First-principles data

1. ordered Rb0.5Na0.5PbAs (11-20) [No. 156], 4.3 Å slab: HSE06 calculated minimum vertical band gap 1.411 eV
2. Cs3BP2 [No. 15]: HSE06 calculated minimum vertical band gap 2.453 eV
3. BaTeSe2 [No. 15]: HSE06 calculated minimum vertical band gap 1.118 eV, hole effective mass (harmonic mean over directions) 0.545 m₀
4. KAuBr3 (100) [No. 12], 21.5 Å slab: HISS calculated minimum vertical band gap 1.457 eV
5. PdZnF6 (11-20) [No. 148], 12.5 Å slab: PBEsol calculated minimum vertical band gap 0.643 eV
6. ordered PbSnSe0.5Te1.5 (10-10) [No. 166], 5.1 Å slab: r²SCAN calculated minimum vertical band gap 0.882 eV
7. YScTe3 [P21/m]: HSE06 calculated minimum vertical band gap 1.177 eV
8. SrRhO6I [P312], (11-20) surface, 5.2 Å film: HISS+SOC calculated minimum vertical band gap 3.399 eV